Calculated properties

According to PBE0-D3(BJ)//ωB97X-D3(BJ), the gas-phase DEA reaction RuO$_{2}$F$_{2}$ + e⁻ → RuOF$_{2}$ + O⁻ (remark: not checked against measurements) has a thermochemical threshold at 0 K of 2.12 eV.

At the ωB97M-V//ωB97X-D3(BJ) level, the gas-phase reaction e + SnH$_{3}$(NCO) → NCO⁺ + SnH$_{3}$ + 2e (remark: not checked against measurements) shows a thermochemical threshold at 0 K of 15.53 eV.